Calculated properties

YGa₃N₄ (#25) was studied in r2SCAN, where its density ρ equals 5.697 g cm⁻³, its average nearest-neighbor distance ⟨dNN⟩ equals 1.992 angstrom, its lattice parameter along the a axis equals 3.317 angstrom, its b equals 6.793 angstrom, its c-axis lattice parameter equals 4.580 angstrom and its ⟨d⟩ from the Y site to its 4 NNs equals 2.219 angstrom.
PdSi (#221) was studied in r2SCAN, where its density ρ equals 7.969 g cm⁻³, its average nearest-neighbor distance ⟨dNN⟩ equals 2.631 angstrom, its lattice parameter along the a axis equals 3.038 angstrom and its shortest distance between palladium and a neighbouring atom equals 2.631 angstrom. Measurements on PdSi (Pnma) find a density of 7.69 g/cm³.
Hf₂MnOs₃ (#166) was studied in r2SCAN, where its density ρ equals 16.81 g cm⁻³, its average nearest-neighbor distance ⟨dNN⟩ equals 2.680 angstrom, its lattice parameter along the a axis equals 5.243 angstrom, its c-axis lattice parameter equals 12.23 angstrom and its ⟨d⟩ from the Os site to its 6 NNs equals 2.594 angstrom.
Within HSE06, SrCaLa2CoTe2O12 (R3) is found to have a density ρ of 6.179 g cm⁻³, an average nearest-neighbor distance ⟨dNN⟩ of 2.041 angstrom, a lattice parameter along the a axis of 5.627 angstrom, a c-axis lattice parameter of 26.80 angstrom and a ⟨d⟩ from the Ca site to its 12 NNs of 2.936 angstrom.
Cu₃Se₂ (#155) was studied in r2SCAN, where its density ρ equals 6.888 g cm⁻³, its average nearest-neighbor distance ⟨dNN⟩ equals 2.458 angstrom, its lattice parameter along the a axis equals 6.262 angstrom, its c-axis lattice parameter equals 7.425 angstrom and its ⟨d⟩ from the Cu site to its 8 NNs equals 2.571 angstrom. When Cu3Se2 (umangite, P-421m) is measured, the density is 6.604 g/cm³ (X-ray density).
ScPd2Al3 (P6/mmm) was studied in PBEsol, where its density ρ equals 5.719 g cm⁻³, its average nearest-neighbor distance ⟨dNN⟩ equals 2.643 angstrom, its lattice parameter along the a axis equals 5.227 angstrom, its c-axis lattice parameter equals 4.157 angstrom and its ⟨d⟩ from the Sc site to its 18 NNs equals 3.232 angstrom.
VRe8 (I4/mmm) was studied in PBEsol, where its density ρ equals 19.67 g cm⁻³, its average nearest-neighbor distance ⟨dNN⟩ equals 2.632 angstrom, its lattice parameter along the a axis equals 9.246 angstrom, its c-axis lattice parameter equals 3.043 angstrom and its ⟨d⟩ from the Re site to its 8 NNs equals 2.664 angstrom.
Within HSE06, CaIn₂Te₄ (#97) is found to have a density ρ of 5.403 g cm⁻³, an average nearest-neighbor distance ⟨dNN⟩ of 2.904 angstrom, a lattice parameter along the a axis of 8.233 angstrom, a c-axis lattice parameter of 7.075 angstrom and a ⟨d⟩ from the Ca site to its 8 NNs of 3.483 angstrom.
Within PBEsol, Zr3CrAl2C2 (P3m1) is found to have a density ρ of 5.423 g cm⁻³, an average nearest-neighbor distance ⟨dNN⟩ of 2.357 angstrom, a lattice parameter along the a axis of 3.199 angstrom, a c-axis lattice parameter of 13.94 angstrom and a ⟨d⟩ from the Zr site to its 3 NNs of 2.257 angstrom.
Within r2SCAN, YFeNi4 (F-43m) is found to have a density ρ of 7.876 g cm⁻³, an average nearest-neighbor distance ⟨dNN⟩ of 2.539 angstrom, a lattice parameter along the a axis of 6.840 angstrom and a ⟨d⟩ from the Fe site to its 16 NNs of 2.865 angstrom.
D022 VPt3 (I4/mmm) (spins alternating (110) planes) was studied in PBEsol, where its density ρ equals 18.33 g cm⁻³ and its average nearest-neighbor distance ⟨dNN⟩ equals 2.716 angstrom.
Within r2SCAN, YAl₅As₅Se (#1) is found to have a density ρ of 4.786 g cm⁻³, an average nearest-neighbor distance ⟨dNN⟩ of 2.597 angstrom, a lattice parameter along the a axis of 6.593 angstrom, a b of 6.596 angstrom, a c-axis lattice parameter of 6.618 angstrom and a ⟨d⟩ from the Y site to its 6 NNs of 2.844 angstrom.
Ta₅Mo₃N₈ (#38) was studied in r2SCAN, where its density ρ equals 13.03 g cm⁻³, its average nearest-neighbor distance ⟨dNN⟩ equals 2.187 angstrom, its lattice parameter along the a axis equals 5.571 angstrom, its b equals 5.879 angstrom, its c-axis lattice parameter equals 10.15 angstrom and its ⟨d⟩ from the Mo site to its 6 NNs equals 2.194 angstrom.
Ba₃VN₃ (#63) was studied in r2SCAN, where its density ρ equals 5.532 g cm⁻³, its average nearest-neighbor distance ⟨dNN⟩ equals 2.220 angstrom, its lattice parameter along the a axis equals 9.207 angstrom, its b equals 11.38 angstrom, its c-axis lattice parameter equals 5.788 angstrom and its ⟨d⟩ from the Ba site to its 5 NNs equals 2.906 angstrom.
Within rVV10, C32H26P2O4 (P-1) is found to have a density ρ of 1.477 g cm⁻³, an average nearest-neighbor distance ⟨dNN⟩ of 1.195 angstrom, a lattice parameter along the a axis of 5.137 angstrom, a b of 8.966 angstrom, a c-axis lattice parameter of 14.14 angstrom and a ⟨d⟩ from the P site to its 3 NNs of 1.834 angstrom.
Sc₄SeS₂ (#166) was studied in r2SCAN+rVV10, where its density ρ equals 3.906 g cm⁻³, its average nearest-neighbor distance ⟨dNN⟩ equals 2.579 angstrom, its lattice parameter along the a axis equals 3.653 angstrom, its c-axis lattice parameter equals 35.64 angstrom and its average distance from the Sc site to the atoms in its nearest-neighbour shell equals 2.618 angstrom.